Simulation summary

With GGA-PBEsol, we obtain for AuNiPdSn in P3m1 (+2.4% (11-20) biaxial strain, out-of-plane dimension fixed) a density of states within about 0.2 eV of the Fermi level of 0.526 states/eV per atom, a mean Fermi velocity of 4.660 10⁵ m/s, an energy relative to the unstrained cell of 15.77 meV/atom and a mean in-plane stress, positive in tension of 5.675 GPa. Calculations on Zr2InN in P63/mmc with GGA-PBEsol yield a density of states within about 0.2 eV of the Fermi level of 0.398 states/eV per atom. Calculations on rock-salt nickel oxide with LDA (remark: not the ground state; doubtful: the cell isn't fully relaxed) yield a density of states within about 0.2 eV of the Fermi level of 0.880 states/eV per atom, a mean Fermi velocity of 3.966 10⁵ m/s, a spin polarisation near the Fermi level of -18.63 % and a largest spin moment on one atom of 0.707 μB. Experimentally, it has an ordered moment of 1.9 μB (for Ni). Calculations on Tl2ZnHgBr6 in P4/mmm (at a pressure of 4.5 GPa) with AM05 yield a density of states within about 0.2 eV of the Fermi level of 0.036 states/eV per atom.